{"compound": "MnAg2NaBr6", "space_group": "R3, rhombohedral", "method": "r²SCAN+U+rVV10", "mean net atomic charge of Na from Bader analysis [e]": 0.87, "mean net atomic charge of Ag from Bader analysis [e]": 0.61, "mean net atomic charge of Mn from Bader analysis [e]": 1.37, "mean net atomic charge of Br from Bader analysis [e]": -0.58}
{"compound": "InAu5La", "space_group": "P4/nmm, tetragonal", "method": "r²SCAN", "mean net atomic charge of La from Bader analysis [e]": 1.73, "mean net atomic charge of Au from Bader analysis [e]": -0.52, "mean net atomic charge of In from Bader analysis [e]": 0.87}
{"compound": "GaAg2Te3", "space_group": "Cc, monoclinic", "method": "r²SCAN+rVV10", "mean net atomic charge of Ag from Bader analysis [e]": 0.13, "mean net atomic charge of Ga from Bader analysis [e]": 0.68, "mean net atomic charge of Te from Bader analysis [e]": -0.31}
{"compound": "RuFe2Si", "space_group": "Pmmm, orthorhombic", "method": "r²SCAN", "mean net atomic charge of Fe from Bader analysis [e]": 0.26, "mean net atomic charge of Ru from Bader analysis [e]": -0.84, "mean net atomic charge of Si from Bader analysis [e]": 0.32}